When N_S (next to 1 Mg and 3 Ti) in Mg2ScTi3S8 (R-3m) (1 in 16) is calculated with GGA-PBEsol, the substitution energy is 0.44 eV.
When V_Ni⁰ in Hf3Rh3Ni2B (P-62m) (27-atom cell) is calculated with SG4, the density of states within about 0.4 eV of the Fermi level is 0.491 states/eV per atom.
When Zr_In in InS (Pnnm) (1 in 16) is calculated with r²SCAN, the calculated widest gap near the Fermi level is 0.676 eV and the calculated gap between filled and empty levels is 0.000 eV. Experimentally, undoped InS (orthorhombic, Pnnm) has a band gap of 2.07 eV (4.2 K).
When Cs2KRbCa4Bi4 (I4mm) is calculated with TASK, the mean electron effective mass is 0.78 m_e.
We ran r²SCAN on the (100) facet of Zn3SSe2 (I-4m2) (5.9 Å film) and found that its electron affinity is 3.45 eV.
We ran GGA-PBEsol on Ca3MgIn4 (P4/mmm) and found that its formation energy is -0.42 eV/atom.
When Cl_i⁰ in KNa2SbCl6 (R3) (30-atom cell, from the pure elements) is calculated with r²SCAN (remark: doubtful: it includes the strain energy of another functional's geometry), the formation energy is 0.46 eV.
We ran r²SCAN on V_Nb⁰ in TaNb4Si3 (C2/c) (32-atom cell, from the pure elements) and found that its formation energy is 3.38 eV.